## K2HgF5 (P4/mmm)
r2SCAN meta-GGA results
ρ: 4.018 g/cc
⟨d$_{NN}$⟩: 2.327 Å
lattice parameter along the a axis: 5.892 Å
lattice constant c: 4.449 Å
average distance from the K site to its 10 nearest neighbors: 3.027 Å

## Cu$_2$SiSe$_3$ (Imm2, No. 44)
r2SCAN meta-GGA results
ρ: 5.239 g/cc
⟨d$_{NN}$⟩: 2.327 Å
lattice parameter along the a axis: 3.888 Å
lattice parameter b: 11.55 Å
lattice constant c: 5.535 Å
average distance from the Se site to its 4 nearest neighbors: 2.380 Å
measured: Cu2SiSe3 (β, monoclinic, Cc): density = 5.237 g/cm³ (X-ray density)